According to ωB97M-V//ωB97X-D3(BJ), the breakup of the free negative ion CClBr⁻ into CBr⁻ and Cl fragments (remark: not checked against measurements) has a dissociation energy at 0 K of 3.69 eV. At the ωB97M-V//ωB97X-D3(BJ) level, the gas-phase dissociation GeH(NMe2)2⁺ → Ge(NMe2)2⁺ + H (remark: not checked against measurements) shows a dissociation energy at 0 K of 2.77 eV. According to ωB97M-V//ωB97X-D3(BJ), the gas-phase dissociation GaMeF2⁺ → GaMeF⁺ + F (remark: not checked against measurements) has a dissociation energy at 0 K of 1.63 eV. According to ωB97M-V//ωB97X-D3(BJ), the gas-phase dissociation GeMeF3⁻ → GeF3⁻ + CH3 (remark: not checked against measurements) has a dissociation energy at 0 K of 0.29 eV. At the ωB97M-V//ωB97X-D3(BJ) level, the gas-phase dissociation AlH3(thf)⁺ → AlH2(thf) + H⁺ (thf: tetrahydrofuran) (remark: not checked against measurements) shows a dissociation energy at 0 K of 8.82 eV. At the ωB97M-V//ωB97X-D3(BJ) level, the gas-phase dissociation HfH2F2⁻ → HfH2F⁻ + F (remark: not checked against measurements) shows a dissociation energy at 0 K of 6.95 eV. According to ωB97M-V//ωB97X-D3(BJ), the gas-phase dissociation CF2BrCF2Br⁺ → CF2BrCF2⁺ + Br (parent molecule: 1,2-dibromotetrafluoroethane) (remark: not checked against measurements) has a dissociation energy at 0 K of 0.98 eV. According to ωB97M-V//ωB97X-D3(BJ), the gas-phase dissociation SiMe3(OtBu)⁺ → SiMe2(OtBu) + CH3⁺ (remark: not checked against measurements) has a dissociation energy at 0 K of 4.78 eV. At the ωB97M-V//ωB97X-D3(BJ) level, the gas-phase dissociation SiH3(Me-amd)⁺ (rearranged) → SiH3 + Me-amd⁺ (rearranged) (Me-amd: N,N'-dimethylacetamidinato) (remark: not checked against measurements) shows a dissociation energy at 0 K of 4.86 eV. According to ωB97M-V//ωB97X-D3(BJ), the gas-phase dissociation AlFI⁺ → AlF⁺ + I (remark: not checked against measurements) has a dissociation energy at 0 K of 3.27 eV. According to ωB97M-V//ωB97X-D3(BJ), the gas-phase reaction TeH(SiH3)⁻ → TeH⁻ + SiH3 (remark: not checked against measurements) has a dissociation energy at 0 K of 0.72 eV. At the ωB97M-V//ωB97X-D3(BJ) level, the gas-phase dissociation SnCl2(OtBu)⁻ → SnCl(OtBu)⁻ + Cl (remark: not checked against measurements) shows a dissociation energy at 0 K of 4.51 eV. At the ωB97M-V//ωB97X-D3(BJ) level, the gas-phase dissociation AgCl(PMe3)⁻ → Ag(PMe3) + Cl⁻ (remark: not checked against measurements; the ion is at best metastable; a dipole-bound anion wouldn't show in this basis) shows a dissociation energy at 0 K of 0.93 eV. At the ωB97M-V//ωB97X-D3(BJ) level, TeF⁺ formation from gaseous TeHF⁺ by neutral loss of H (remark: not checked against measurements) shows a dissociation energy at 0 K of 2.62 eV. According to ωB97M-V//ωB97X-D3(BJ), the gas-phase dissociation CH2OMe⁻ (rearranged) → CH3OCH + H⁻ (parent molecule: methoxymethyl radical) (remark: not checked against measurements) has a dissociation energy at 0 K of 4.39 eV. According to ωB97M-V//ωB97X-D3(BJ), the gas-phase dissociation B(allyl)Me2⁺ → B(allyl)Me⁺ + CH3 (remark: not checked against measurements) has a dissociation energy at 0 K of 1.68 eV.